Calculated properties

gallium zinc oxide (amorphous, 5 Ga per 1 Zn), Ga atom (bonded to 4 O at 1.83 to 1.89 Å) (the lower in coupling of 2 such), pristine, quenched model 3
functional: LAK on r2SCAN geometries
remark: such values missed their lab check; a learned potential made the glass
⁷¹Ga quadrupolar coupling constant C_Q: 12.1 MHz

monoclinic HfO₂ [P2₁/c, No. 14], W–H complex (W_Hf–Hᵢ), M_tot = 1 μ_B at q = 0, M_tot = 2 μ_B at q = -1
functional: DD-r2SCAN
(0/-) defect level above the top of the valence band: 5.02 eV
(0/-) defect level below the bottom of the conduction band: 1.56 eV

rutile SnO₂ [P4₂/mnm, No. 136], Cd substituting for Sn, charge 0, spin 1, about D2h symmetry, nucleus: Sn with 6 O at 2.06 Å, 3.72 Å from the atom with the most spin, mean of 4 alike
functional: hybrid DFT (HSE06)
remark: the isotropic part lacks core polarization
A(¹¹⁹Sn) principal value (smallest in magnitude): 8.79 MHz
intermediate-magnitude principal value of the ¹¹⁹Sn hyperfine tensor: 9.48 MHz
largest-magnitude ¹¹⁹Sn A-tensor principal component: 9.59 MHz

amorphous SiO2 with 4.1 OH per nm², band of the antisymmetric Si-Cl stretch of Cl bonded to Si (one mode per cell) at the reacting site after the step O-H* + Si(nPr)Cl3 → O-Si(nPr)Cl2* + HCl, 1.5 nm² cell
functional: r2SCAN+rVV10
remark: not checked against measurements; one small patch, and a learned potential made the glass; the product may have lower forms
per-cell infrared absorption intensity for light polarized normal to the surface: 53 km/mol

h-BN [P63/mmc], Mg on B's site next to interstitial H, at the measured lattice, charge -1, spin 1/2, about Cs symmetry, nucleus: B with 3 N at 1.48 to 1.51 Å, with the most spin
functional: hybrid DFT (HSE06)
remark: this charge is never the stable one; in a test radical the isotropic part was over 25% off the all-electron value
smallest-magnitude principal value of the ¹¹B hyperfine tensor: 51.6 MHz
boron-11 HFC principal value (second largest in magnitude): 51.7 MHz
largest-magnitude principal value of the ¹¹B hyperfine tensor: 130 MHz
core-polarization contribution to the ¹¹B isotropic hyperfine coupling constant: -33.4 MHz

4H-SiC [P6₃mc, No. 186], O–Sc complex (O_C–Sc_Si), 4H polytype, charge 0, spin 1/2, on the hexagonal site of C and the quasi-cubic site of Si, about C1 symmetry, nucleus: C with 4 Si at 1.86 to 1.89 Å, 1.86 Å from the atom with the most spin, the higher in isotropic coupling's size of 2 such
functional: r2SCAN on HSE06 geometries
atomic spin population (Voronoi partitioning): 0.055 electrons

amorphous InGaZnO4 (cooled at 270 K/ps), In atom (bonded to 5 O; 3.90 Å from the defect) at an O vacancy with one H 2.1 Å away (charge -1; as H on metal; the missing O was bonded to 1 Ga and 3 Zn; the metals nearest to the vacant site are Ga at 1.7 Å, Zn at 1.8 Å, Zn at 2.0 Å, Zn at 2.6 Å and Zn at 2.7 Å)
functional: LAK on r2SCAN geometries
remark: such values missed their lab check, which had only other elements; a learned potential made the glass; it may ionize in a larger cell; metals trap two of the electrons, and in HSE06 such forms are almost never as stable as charge +1; includes a lasting rearrangement of the glass; the sign means little, as η is near 1
C_Q (e²qQ/h) of ¹¹⁵In: -232 MHz

the second intermediate in the aqueous cleavage of the Si-H bond of SiH(CH3)2-H (a cluster model of hydrogen-rich SiC or SiCO) by F⁻, 3 further explicit waters, etchant at 1 mol/L, associative path; at this point: with the bond broken and a new group on the center
functional: ωB97M-V/SMD//B3LYP-D4
IAO atomic charge at the Si centre: 1.48 e
q_IAO(leaving H): -0.64 e
Wiberg bond index (WBI) for the new Si-F bond: 0.59

tetragonal (P42/nmc) phase of HfO₂ doped with Nd on 6.25% of cation sites, with 1.56% of the O sites vacant for charge compensation, on a (001) polar-phase template at 0% epitaxial strain, in its own energetically favored orientation, one Hf₃₀Nd₂O₆₃ quasirandom configuration
functional: r2SCAN+rVV10
remark: not checked against measurements; the tetragonal cell is distorted, and is tetragonal only on average
shortest pseudocubic lattice parameter: 5.041 Å
intermediate edge length of the pseudocubic cell: 5.104 Å
largest pseudocubic lattice parameter: 5.258 Å

reaction Rh(cod)(Cp)* → Rh(cod)* + (Cp)* on Rh(211) precovered with 1.1 (Cp) per nm², 1.78 nm² cell, cod: 1,5-cyclooctadiene
functional: rev-vdW-DF2
remark: this method missed its lab check on clean surfaces' barriers; an adsorbate's ring lies on the surface, and has nearly left its metal
ETS − EIS, with the adsorbed reactant as initial state: 0.29 eV

reaction Ru(CH3)Cp(CO)2* + H* → Ru(CH3)(CO)2* + CpH* on Ru(0001) precovered with 10.1 H per nm², simulation cell of 1.59 nm² in the surface plane
functional: harmonic transition-state theory on rev-vdW-DF2
remark: this method missed its lab check on clean surfaces' barriers; the layer rearranges into a higher form than its reference, and a lower one may exist; the search may have missed a lower arrangement of the layer; the path may rise further; only an estimate, as no saddle converged; may be too fast, as any rise to the separated fragments isn't counted
common logarithm of the rate constant of the forward reaction in s⁻¹ per site, at 200 °C and unit coverages: -14.0
common logarithm of the rate constant of the forward reaction in s⁻¹ per site, at 300 °C and unit coverages: -8.9
common logarithm of the rate constant of the forward reaction in s⁻¹ per site, at 400 °C and unit coverages: -5.4

otherwise clean AlN(10-10), reaction In(CH3)2* → InCH3* + CH3* (decomposition of an adsorbed fragment; the group's CH3 moves to a surface Al atom that is three or more bonds from its site, and its In atom bonds to a surface N atom that is two bonds from its site) at two bonded surface atoms (Al-H and N-In(CH3)2), 1.23 nm² cell
functional: transition-state theory on HSE06-D3(BJ)//r2SCAN+rVV10
remark: r2SCAN+rVV10 missed its lab check on barriers; the saddle may be that of another motion
base-10 logarithm of the rate constant in s⁻¹ for crossing the activation barrier at 1600 °C: 12.7

2H-MoTe2 (P63/mmc) with Ta on 2% of the Mo sites (2.6×10²⁰ cm⁻³), bulk layered crystal, periodic array of neutral dopants, at the undoped r2SCAN+rVV10 lattice, no spin-orbit coupling
functional: LAK on r2SCAN+rVV10 geometries
remark: the same calculation in HSE06 missed its lab check
calculated doping-induced band gap change between the host-like band edges: -0.017 eV

β-Si₃N₄(0001) with surface group densities of 6.0 nm⁻² for NH₂ and 6.0 nm⁻² for NH, etch step (*N)2(*NH)Si(OH) + HF(g) + H2O(g) → (*N)2SiF(OH)···*NH2 + H2O(g) (HF adding across the Si-N back bond (to *NH), with H2O as the proton's relay), periodic slab with a lateral area of 1.50 nm²
functional: r2SCAN+rVV10
remark: this method missed its lab check on barriers; a better way to the gas may need less; a proton is already shared or passed in the adsorbed state
overall Ea (max. rise from any state to a later one, incl. desorption): 2.01 eV

Ta₂N [P-31m, No. 162], Cᵢ diffusion, resting state: C_N + kicked-out N
functional: r2SCAN+rVV10 on rescaled r2SCAN geometries
remark: not checked against measurements; the lowest interstitial has a host atom off its site, which may take a high barrier to reach; in the undisturbed crystal it would dissolve less, bind to vacancies more strongly and perhaps move faster; reaching this path from the most stable site may cost more
Em (3D diffusion, without ZPE): 3.81 eV
3D diffusion barrier with r2SCAN zero-point correction: 3.77 eV

amorphous In-Ga-Zn oxide (In:Ga:Zn = 2:3:1), O atom (bonded to 1 In and 2 Ga; 2.77 Å from the defect) at an O vacancy with one H 6.0 Å away (charge -1; as H on metal; the missing O was bonded to 1 In and 2 Ga; the metals nearest to the vacant site are In at 2.0 Å, Zn at 2.3 Å, Ga at 2.5 Å, Ga at 3.0 Å and In at 3.1 Å)
functional: DFT (r2SCAN)
remark: such values missed their lab check; a learned potential made the glass; it may ionize in a larger cell; metals trap two of the electrons, and in HSE06 such forms are almost never as stable as charge +1
¹⁷O NMR quadrupolar coupling parameter C_Q: 5.08 MHz
asymmetry parameter of the nuclear quadrupole interaction: 0.83